According to PBEsol ΔSCF on r2SCAN+rVV10 geometries, a surface Al atom (bonded to F and 3 N; 1.7 Å below the adsorbate-free surface's top heavy atom) beside intact adsorbed AlMe2Cl on AlN(0001), with three F for every four top Al atoms (coverage 1.00 per nm²) (remark: its lab check passed, but had no case like this; the slab has an unscreened polarization field; the slab's own field lowers the top's lines by roughly 0.55 eV against the substrate's; its calibration, in a metal, may not carry over; at best metastable, as a reacted form is lower; a bond of the surface opens) has an E_B(Al 2p3/2) (adsorbate-free surface E_vac = 0, calibrated to one experimental line) of 79.64 eV.

At the HSE06 ΔSCF on r2SCAN+rVV10 geometries level, an Al atom (in CH2Al; bonded to C, and to 3 O of the surface) of the adsorbed product of the step O-AlMe2* → O-Al(CH2)* + CH4 (earlier: AlMe3 monomer binds at O-H and loses Me as CH4) on hydroxylated α-Al₂O₃(0001) (15.3 bridging OH/nm²) (coverage 0.73 per nm²) (remark: its lab check passed, but had no case like this; its calibration, in a metal, may not carry over; the product may have lower forms) shows an E_B(Al 2p3/2) (adsorbate-free surface E_vac = 0, calibrated to one experimental line) of 76.60 eV.